DFT results

Calculations on the Ga_Sn defect in Nb2Sn2O7 (C2/m) (x_Ga = 25%) with HSE06 (remark: doubtful: differences from other cells or methods may come from unequal k-meshes, smearings or other settings) yield a maximum site-projected spin moment of 0.215 Bohr magnetons.
With PBEsol, we obtain for a thin film exposing the (101) face of Ru3TaGe2 (thickness: approx. 11 Å, indexing: ordered cell, substitution: Pd for outermost Ru) a work function of 4.80 eV.
Calculations on rock-salt barium monotelluride with PBEsol yield a polycrystalline P-wave velocity of 3.260 km s⁻¹, a transverse elastic wave velocity in the polycrystal of 1.841 km s⁻¹ and a Debye temperature from elastic constants of 175.7 K.
With HSE06, we obtain for ZnCdS2 (I-42d) an average volume per atom of 22.5 Å³ per atom.
With LDA, we obtain for the Ba_i^× defect in Bi5Ba8Se (I-4) (28 atoms per supercell, pure elements as reference) (remark: doubtful: it includes the strain energy of another functional's geometry) an energy of formation of -0.90 eV.
Calculations on the V_F^× defect in Na2TiF6 (disodium hexafluorotitanate) (P-31m) (27 atoms per supercell, pure elements as reference) with SevenNet-l3i5 (machine-learned potential) yield an energy of formation of 4.65 eV.
Calculations on AlIn5 (Cmmm) with PBEsol (remark: without LO-TO splitting) yield an ω_max(Γ) of 166 1/cm.
Calculations on the Al5Rh6Mn(010) surface (Cmmm) (slab thickness = 12.6 Å) with LDA (remark: doubtful: it includes the strain energy of another functional's geometry) yield a surface formation energy of 2.45 J/m2.
With r2SCAN, we obtain for MnNiF6 (R-3) a maximum site-projected spin moment of 2.651 Bohr magnetons.
With HSE06, we obtain for Rb2MgSnTe4 (I-42m) a calculated VBM–CBM gap of 1.90 eV.
Calculations on an atomically thin sheet of Pt2Se3Te (Pm) (1L) with LDA (remark: doubtful) yield a valence band maximum below the vacuum level of 5.28 eV.
With rev-vdW-DF2, we obtain for PbTe3 (P4/nmm) an electronic DOS in a window of about ±0.2 eV centered on the Fermi energy of 0.502 states/eV per atom.
With r2SCAN+D3(BJ)-ATM, we obtain for the Y_Bi^× defect in half-Heusler yttrium palladium bismuthide (F-43m) (24 atoms per supercell, pure elements as reference) an energy of formation of 2.99 eV.
Calculations on PbTe2 (I4/mcm) with PBEsol yield an electronic DOS in a window of about ±0.4 eV centered on the Fermi energy of 0.227 states/eV per atom.
With r2SCAN, we obtain for the Ag8Au3(100) surface (C2/m) (slab thickness = 4.4 Å) (remark: doubtful) an electronic DOS in a window of about ±0.2 eV centered on the Fermi energy of 0.297 states/eV per atom.
With r2SCAN, we obtain for the V_As^× defect (next to 5 Sc and 1 Ti) in TiSc4As5 (I4/m) (40 atoms per supercell, pure elements as reference) an energy of formation of 3.41 eV.
With PBEsol, we obtain for the SnCuCa(10-10) surface (P-62m) (slab thickness = 6.4 Å) a surface formation energy of 1.00 J/m2.
With HSEsol, we obtain for Sr4Pd4Au4As4BiSb3 (I4mm) an electronic DOS in a window of about ±0.4 eV centered on the Fermi energy of 0.326 states/eV per atom and an excess enthalpy over a mechanical mixture of P4/nmm SrPdAuAsSb and P4/nmm SrPdAuAsBi of -2.648 meV per atom.
With PBEsol, we obtain for Rh5Si3 (Pbam) a formation energy of -0.81 eV atom⁻¹.
Calculations on Mo substituting for P in PNF2 (Cmc21) (1 in 8) with optB88-vdW yield a total spin magnetic moment of the cell of 1 Bohr magnetons and a maximum site-projected spin moment of 0.716 Bohr magnetons.
Calculations on the Se_N defect (site 2 of 3) in Zr4Hf3N7 (R3) (1-in-14 replacement) with HSE06 (remark: doubtful) yield a ΔE_sub of 4.36 eV.
With PBEsol, we obtain for the bcc strontium(111) surface (slab thickness = 5.4 Å) a work function of 2.34 eV. In the lab, Sr (fcc, Fm-3m) shows a work function of 2.6 eV.
Calculations on the Ca4SrS5(100) surface (C2/m) (slab thickness = 17.5 Å) with HSE06 yield a valence band maximum below the vacuum level of 4.97 eV.
With r2SCAN, we obtain for Ni2SrSi2N (I4/mmm) an electronic DOS in a window of about ±0.2 eV centered on the Fermi energy of 0.325 states/eV per atom.
With HSE06, we obtain for a neutral Se-on-Zn antisite (site 1 of 5) in Cd2Zn5S6Se (R3m) (42-atom cell) a calculated largest spacing between adjacent energy levels near the Fermi level of 1.831 eV and a calculated gap between the highest occupied and lowest unoccupied levels of 1.831 eV.
With HSE06, we obtain for the S_Te defect (site 1 of 3) in a sheet of Ta2Te3 (1-in-18 replacement) an electronic DOS in a window of about ±0.4 eV centered on the Fermi energy of 0.193 states/eV per atom.
Calculations on Ni4SrO8 (R-3m) with r2SCAN yield an electronic DOS in a window of about ±0.4 eV centered on the Fermi energy of 0.494 states/eV per atom, a spin polarization near the Fermi level of 50.52 % and a maximum site-projected spin moment of 1.407 Bohr magnetons.
Calculations on Mo2Nb5Ti5 (C2/m) with PBEsol yield an electronic DOS in a window of about ±0.4 eV centered on the Fermi energy of 1.443 states/eV per atom.
Calculations on the v_V^× defect (site 1 of 2) in MnV3Zn2O8 (C2/m) (28 atoms per supercell, pure elements as reference) with HSE06 (remark: doubtful: it includes the strain energy of another functional's geometry) yield an energy of formation of 6.38 eV.
With N12, we obtain for Fr3CuAg2Sb2 (C2/m) a bulk modulus K of 15 GPa.
With PBEsol, we obtain for WNb3CN3 (P3m1) an elastic stiffness constant C33 of 822.8 GPa, an elastic stiffness constant C44 of 242.4 GPa, a Poisson's ratio from the Hill-averaged bulk and shear moduli of 0.229, a polycrystalline P-wave velocity of 8.059 km s⁻¹, a transverse elastic wave velocity in the polycrystal of 4.777 km s⁻¹ and a Debye temperature from elastic constants of 717.4 K.
Calculations on BaYCo2O5 (P4/mmm) with BEEF-vdW yield an electronic DOS in a window of about ±0.4 eV centered on the Fermi energy of 0.757 states/eV per atom, a spin polarization near the Fermi level of -48.95 % and a maximum site-projected spin moment of 1.917 Bohr magnetons.